First-principles data

HSE06 on r2SCAN geometries predicts that Si-site Cr impurity at the basal 30° Shockley partial dislocation with C core in CSi (space group P6_3mc) (4H polytype, Burgers vector 1/3⟨1-100⟩, line along ⟨11-20⟩, glide plane (0001), core structure: glide set, with its core atoms paired along the line, one defect per 12.3 Å of line) (remark: the same calculation in r2SCAN missed its lab check in Si) has a binding energy to the dislocation (positive = attractive) for a mid-gap Fermi level, charge state -1 at the core and 0 in the bulk of 0.57 eV, a defect–dislocation binding energy for q = 0, positive for attraction of 0.49 eV and a defect–dislocation binding energy for q = -1, positive for attraction of 1.36 eV. dielectric-dependent r2SCAN hybrid on r2SCAN geometries gives V interstitial at the 90° Shockley partial dislocation in Si (space group Fd-3m) (Burgers vector 1/6⟨112⟩, line along ⟨110⟩, glide plane (111), core structure: glide set, with the double-period reconstruction, one defect per 15.4 Å of line) (remark: the same calculation in r2SCAN missed its lab check) a defect–dislocation binding energy for q = +1, positive for attraction of 0.41 eV.